Ag₂MgGeO₄ (I4̄); the study of doping limits (r2SCAN, against HSE06's band edges); n-type doping limit below the conduction-band bottom: -0.13 eV; p-type doping limit above the valence-band top: 0.68 eV
MgHg₂CdSe₄ (I4̄2m), Na interstitial (Naᵢ); a hydrogen-like model (on r2SCAN+rVV10's band mass) (remark: a hydrogen-like estimate); defect's donor level, below the conduction-band bottom: 0.01 eV; defect's deepest level, from the nearer band edge: 0.01 eV
ZrCoZn (Imma); DFT (r2SCAN); volume: 15.3 Å³ per atom
Li4SrP2 (R-3m); r2SCAN+rVV10; density: 2.38 g/cm³; energy above competing phases: -13 meV/atom; cohesive energy: 3.18 eV/atom
full-Heusler Ru₂TiGe; r2SCAN+rVV10; density: 9.80 g/cm³; energy above competing phases: -217 meV/atom; cohesive energy: 6.36 eV/atom
CaZrN₂ (R3̄m); hybrid DFT (HSE06); calculated least direct gap: 2.13 eV
MgGa2SnAs4 (I-42m); r2SCAN+rVV10; density: 4.87 g/cm³; energy above competing phases: 24 meV/atom; cohesive energy: 3.35 eV/atom
AuI3 (P21/c), neutral I vacancy, I-rich; r2SCAN+rVV10; formation energy: 0.84 eV